Computed values

A surface Ta atom (bonded to 5 N, and to N of the adsorbate; 0.6 Å below the adsorbate-free surface's top heavy atom; one of 2 alike) beside intact adsorbed N2H4 on structurally distorted (100)-oriented cubic TaN with a bare surface (coverage = 0.65/nm2) was studied in r2SCAN ΔSCF on r2SCAN+rVV10 geometries (remark: its lab check passed, but had no case like this; the thin slab distorts; the surface is metastable, as it has a lower form; the slab is probably too thin, so it may be 0.4 eV off), where its XPS chemical shift of Ta 4f7/2 from the substrate component equals -0.24 eV, its initial-state Ta 4f7/2 chemical shift referenced to the substrate signal equals -0.34 eV and its final-state relaxation term in BE(Ta 4f7/2) − BE(substrate Ta 4f7/2) equals 0.10 eV.